* hydrogenated amorphous silicon carbonitride (SiCN:H) with 39% H (modelled as Si36N22C28H54), reaction Si-H + NH3 → Si-NH2 + H2 of one molecule with one Si-H bond, lowest found in a search over such bonds: r2SCAN on r2SCAN+rVV10 geometries (remark: barely checked against measurements; the glass is a bond-switching model; probably about 0.2 eV too low, to judge by coupled cluster on molecules) ETS (vs. free gas + empty glass) 1.11 eV
* amorphous TiO2 with 4.1 OH/nm², reaction Ru(tmm)(CO)3 → Ru(tmm)(CO)2* + CO (Ru(tmm)(CO)3 = tricarbonyl(trimethylenemethane)ruthenium) at a full inhibitor layer of acetic acid (bound by AcOH + OH* → C2H3O2* + H2O; 4.1 per nm²), less one molecule per cell,, surface cell area 1.46 nm²: HSE06-D3(BJ)//r2SCAN+rVV10 (remark: not checked against measurements; from a constrained structure, not a true saddle; one patch of a glass that a learned potential made) transition-state energy relative to the separated reactants 0.91 eV, transition-state energy relative to the adsorbed state 1.83 eV, inhibitor-induced shift in transition-state energy (inhibited minus uninhibited surface, each at its best site) 0.10 eV
* bare Ru(0001), reaction Hf(NMe2)4 → C8H23HfN4* + H* (by C-H scission; Hf(NMe2)4 = tetrakis(dimethylamido)hafnium) at a full inhibitor layer of butylamine (bound by BuNH2 → C4H10N* + ½ H2; 2.5 per nm²), less one molecule per cell,, 1.57 nm² cell: rev-vdW-DF2//r2SCAN+rVV10 (remark: not checked against measurements) transition-state energy relative to the separated reactants -0.94 eV, transition-state energy relative to the adsorbed state 0.36 eV, inhibitor-induced shift in transition-state energy (inhibited minus uninhibited surface, each at its best site) 1.89 eV, ΔEr for forming the adsorbed products from the non-interacting reactants -1.90 eV
* amorphous HfO2 with 6.7 OH per nm², reaction O-H* + HfCp2Me2 → O-Hf(C5H5)2Me* + CH4 (HfCp2Me2 = bis(cyclopentadienyl)dimethylhafnium) at a full inhibitor layer of bis(dimethylamino)dimethylsilane (bound by SiMe2(NMe2)2 + H* → SiC4H12N* + C2H7N; 1.7 per nm²), 1.19 nm² cell: ωB97M-V//r2SCAN+rVV10 (remark: not checked against measurements; one patch of a glass that a learned potential made) transition-state energy relative to the separated reactants 1.31 eV, transition-state energy relative to the adsorbed state 2.06 eV, inhibitor-induced shift in transition-state energy (inhibited minus uninhibited surface, each at its best site) 1.64 eV, ΔEr for forming the adsorbed products from the non-interacting reactants -0.75 eV, overall energy change of reaction from isolated reactants to isolated products -0.77 eV
* pristine Cu(111), reaction RuO4 → RuO3* + O* at a full inhibitor layer of 1,3-dimethylimidazol-2-ylidene (bound by IMe → C5H7N2* + ½ H2; 3.4 per nm²), less one molecule per cell,, surface cell area 1.48 nm²: rev-vdW-DF2//r2SCAN+rVV10 (remark: not checked against measurements; the inhibitors move aside, over an unknown barrier) transition-state energy relative to the separated reactants -2.35 eV, transition-state energy relative to the adsorbed state 0.63 eV, inhibitor-induced shift in transition-state energy (inhibited minus uninhibited surface, each at its best site) -0.56 eV, ΔEr for forming the adsorbed products from the non-interacting reactants -2.56 eV
* pristine W(110), reaction Hf(NMe2)4 → C8H23HfN4* + H* (by C-H scission; Hf(NMe2)4 = tetrakis(dimethylamido)hafnium) at a full inhibitor layer of 1-hexyne (bound by BuCCH → C6H9* + ½ H2; 5.4 per nm²), less one molecule per cell,, surface cell area 1.48 nm²: optB88-vdW//r2SCAN+rVV10 (remark: not checked against measurements) transition-state energy relative to the separated reactants 0.99 eV, transition-state energy relative to the adsorbed state 1.74 eV, inhibitor-induced shift in transition-state energy (inhibited minus uninhibited surface, each at its best site) 3.91 eV
* amorphous Al2O3 with 7.2 OH/nm², reaction [C5H7O2]* + WCl5 → Cl* + [C5H7O2]WCl4* at a full inhibitor layer of acetylacetone (enol) (bound by Hacac + OH* → C5H7O2* + H2O; 3.6 per nm²), less one molecule per cell,, surface cell area 1.11 nm²: optB88-vdW//r2SCAN+rVV10 (remark: not checked against measurements; a surface atom is drawn up, over an unknown barrier; from a constrained structure, not a true saddle; one patch of a glass that a learned potential made; the slab has a lower form) transition-state energy relative to the separated reactants -0.90 eV, transition-state energy relative to the adsorbed state 0.37 eV
* amorphous SiO2 with 4.1 OH/nm², reaction O-[C3H9Si]* + SiH(NMe2)3 → O-SiH(NMe2)2* + [C3H9Si]NMe2 (SiH(NMe2)3 = tris(dimethylamino)silane) at a full inhibitor layer of (dimethylamino)trimethylsilane (bound by SiMe3(NMe2) + H* → SiC3H9* + C2H7N; 2.8 per nm²), less one molecule per cell,, surface cell area 1.45 nm²: optB88-vdW//r2SCAN+rVV10 (remark: not checked against measurements; one patch of a glass that a learned potential made; the slab has a lower form) transition-state energy relative to the separated reactants 1.50 eV, transition-state energy relative to the adsorbed state 2.48 eV, ΔEr for forming the adsorbed products from the non-interacting reactants -0.50 eV, overall energy change of reaction from isolated reactants to isolated products 0.01 eV
* (0001) face of 4H-SiC with a single OH on every outermost silicon, reaction O-H* + RuO4 → O-RuO3(OH)*, surface cell area 0.98 nm²: optB88-vdW//r2SCAN+rVV10 (remark: r2SCAN+rVV10 missed its lab check on barriers; a higher saddle may lie on the way; on the hexagonally stacked one of this polytype's two terraces; the path was followed in a higher electronic state) transition-state energy relative to the separated reactants 1.02 eV
* pristine Mo(110), reaction MoOCl4 → MoOCl3* + Cl* at a full inhibitor layer of butanethiol (bound by BuSH → C4H9S* + ½ H2; 5.9 per nm²), less one molecule per cell,, surface cell area 1.54 nm²: rev-vdW-DF2//r2SCAN+rVV10 (remark: not checked against measurements; an unconfirmed saddle; the inhibitors move aside, over an unknown barrier) transition-state energy relative to the separated reactants -4.39 eV
* W native oxide, modeled as a-WO3 with 4.1 OH/nm², reaction [C4H12NSi]H* + MoO2Cl2 → [C4H12NSi]MoO2Cl* + HCl at a full inhibitor layer of bis(dimethylamino)dimethylsilane (bound by SiMe2(NMe2)2 + 2 H* → SiC4H13N* + C2H7N; 2.0 per nm²), surface cell area 1.46 nm²: HSE06-D3(BJ)//r2SCAN+rVV10 (remark: not checked against measurements; from a constrained structure, not a true saddle; one patch of a glass that a learned potential made; other bonds change too; the reference layer relaxed to a lower form) transition-state energy relative to the separated reactants -0.01 eV, transition-state energy relative to the adsorbed state 0.89 eV
* hydrogenated amorphous silicon, with 10% H (modelled as H12Si108), reaction Si-Si + NH3 → Si-NH2 + H-Si of one molecule with one Si-Si bond, at one 2.33 Å bond picked as typical, with the attacked Si bonded to 4 Si, and the leaving Si to 4 Si at angles of 98°, 99° and 102° to the bond: r2SCAN on r2SCAN+rVV10 geometries (remark: barely checked against measurements; a learned potential made the glass; other bonds change too; some cells of the glass have a lower form; probably about 0.2 eV too low, to judge by coupled cluster on molecules) ETS (vs. free gas + empty glass) 5.03 eV
* bare TiN(100), reaction [C6H13S]* + MoCl5 → Cl* + [C6H13S]MoCl4 at a full inhibitor layer of hexanethiol (bound by HexSH → C6H13S* + ½ H2; 5.6 per nm²), 1.78 nm² cell: r2SCAN+rVV10 (remark: not checked against measurements; a higher saddle may lie on the way; from a constrained structure, not a true saddle) transition-state energy relative to the separated reactants 1.24 eV
* amorphous InGaZnO4 with 6.9 OH/nm², reaction O-H* + Si(OEt)4 → O-Si(OEt)3* + EtOH (first ligand exchange), 1.16 nm² supercell: HSE06-D3(BJ)//r2SCAN+rVV10 (remark: r2SCAN+rVV10 missed its lab check on barriers; one patch of a glass that a learned potential made) transition-state energy relative to the separated reactants -0.64 eV, reverse activation barrier measured from the adsorbed final state 1.29 eV, overall reaction barrier, maximum energy rise from any state to a subsequent state, including product desorption 0.77 eV
* amorphous Ta2O5 with 4.7 OH/nm², reaction O-H* + MoO2Cl2 → O-MoO2Cl* + HCl at a full inhibitor layer of (dimethylamino)trimethylsilane (bound by SiMe3(NMe2) + H* → SiC3H9* + C2H7N; 3.9 per nm²), surface cell area 1.27 nm²: r2SCAN+rVV10 (remark: not checked against measurements; from a constrained structure, not a true saddle; one patch of a glass that a learned potential made; the constraint may raise the top; the slab has a lower form; the true top may be higher) transition-state energy relative to the separated reactants 2.05 eV, transition-state energy relative to the adsorbed state 2.45 eV, inhibitor-induced shift in transition-state energy (inhibited minus uninhibited surface, each at its best site) 3.30 eV
* amorphous Si3N4 film surface with NH2 and NH site densities of 4.3 and 4.3 nm⁻², respectively, reaction N-H* + Ru(EtCp)2 → N-Ru(EtCp)* + EtCpH (Ru(EtCp)2 = bis(ethylcyclopentadienyl)ruthenium) at a full inhibitor layer of hexafluoroacetylacetone (enol) (bound by Hhfac + NH2* → C5HO2F6* + NH3; 1.7 per nm²), less one molecule per cell,, surface cell area 1.16 nm²: r2SCAN+rVV10 (remark: not checked against measurements; its edge-sharing tetrahedra may be unusually reactive; one patch of a glass that a learned potential made; the slab has a lower form) transition-state energy relative to the separated reactants 1.43 eV, transition-state energy relative to the adsorbed state 2.66 eV, inhibitor-induced shift in transition-state energy (inhibited minus uninhibited surface, each at its best site) -0.18 eV, ΔEr for forming the adsorbed products from the non-interacting reactants 0.53 eV, overall energy change of reaction from isolated reactants to isolated products 1.89 eV
* organosilicate glass (SiCOH) with two methyl groups to three Si (modelled as Si27C18O45H54), reaction Si-O + HBr → Si-Br + H-O of one molecule with one Si-O bond, at one 1.63 Å bond picked for a low transition state, with the attacked Si bonded to 3 O and 1 C, and the leaving O to 2 Si at an angle of 140° to the bond: rev-vdW-DF2 on r2SCAN+rVV10 geometries (remark: barely checked against measurements; the glass is a bond-switching model; probably about 0.2 eV too low, to judge by coupled cluster on molecules) ETS (vs. free gas + empty glass) 0.76 eV, ETS − E(lowest state of the molecule beside the bond) 1.09 eV
* non-crystalline HfSiO4, reaction Hf-O + HCl → Hf-Cl + H-O of one molecule with one Hf-O bond, r(Hf–O) = 1.99 Å, θ(Hf–O–Si) = 109°, one bond selected for low ETS, attacked Hf CN = 5 (O), leaving O CN = 1 (Si) + 1 (Hf): rev-vdW-DF2 on r2SCAN+rVV10 geometries (remark: barely checked against measurements; a learned potential made the glass; probably about 0.2 eV too low, to judge by coupled cluster on molecules; the search is unsure in glasses with a metal; the attacked bond doesn't fully break) ETS (vs. free gas + empty glass) -0.16 eV, ETS − E(lowest state of the molecule beside the bond) 0.27 eV
* hydroxylated monoclinic ZrO2 (-111) surface with a bridging OH density of 4.5 nm⁻², reaction O-H* + HfCl4 → O-HfCl3* + HCl, surface cell area 1.33 nm²: ωB97M-V//r2SCAN+rVV10 (remark: r2SCAN+rVV10 missed its lab check on barriers; a higher saddle may lie on the way; an unconfirmed saddle; the saddle covers only part of the step; the saddle may be that of another motion) transition-state energy relative to the separated reactants -2.41 eV
* amorphous Si2N2O surface terminated with 1.7 NH2, 3.4 OH and 3.4 NH groups per nm², reaction O-H* + SiH3Cl → O-SiH3* + HCl, surface cell area 1.18 nm²: ωB97M-V//r2SCAN+rVV10 with a CCSD(T) cluster correction (remark: r2SCAN+rVV10 missed its lab check on barriers; its edge-sharing tetrahedra may be unusually reactive; one patch of a glass that a learned potential made; the slab has a lower form) transition-state energy relative to the separated reactants 0.26 eV